First-principles data

compound  system  method  remark  C 1s XPS peak position on a binding-energy scale zeroed at the adsorbate-free surface's vacuum level and calibrated with one measured line [eV]
bare m-ZrO₂(1̄11) surface  C atom (in C6H18HfN3; bonded to 3 H and N; one of 6 alike) of the adsorbed product of the step Hf(NMe2)4 → Hf(NMe2)3* + NMe2*, coverage 0.75 per nm²  HSE06 ΔSCF on r2SCAN+rVV10 geometries  its lab check passed, but had no case like this; the product may have lower forms  290.80